Calculated properties

formula & system & theory & remark & ¹⁷O NMR quadrupolar coupling parameter C_Q [MHz] \\
\hline
a-InGaZnO$_{4}$ (cooling rate 3 K/ps) & O atom (bonded to 2 Ga and 1 Zn at 1.88 to 1.97 Å), defect-free, quenched sample 2 & HSE06 on r2SCAN geometries & such values missed their lab check; a learned potential made the glass & 4.95 \\